First-principles data

Crystal & Symmetry & Case & Theory & Substitution energy [eV] \\
\hline
HfN₅TiZr₃ & I4mm & S dopant on a N site (S_N) (next to 4 Hf and 2 Zr), site fraction 1/25 & HSE & 2.75 \\